Calculated properties

* 4H-SiC, interstitial F atom neighboring an interstitial F atom, 4H polytype, charge -1, spin 1/2, about Cs symmetry, nucleus: C with 4 Si at 1.85 to 1.89 Å, 2.7 Å from the atom with the most spin: HSE06 hybrid DFT (remark: this charge is never the stable one) principal ¹³C hyperfine value (smallest in size) 7.52 MHz, principal ¹³C hyperfine value (middle in size) 7.74 MHz, principal ¹³C hyperfine value (largest in size) 13.0 MHz, core-polarization part of the isotropic ¹³C hyperfine coupling -1.08 MHz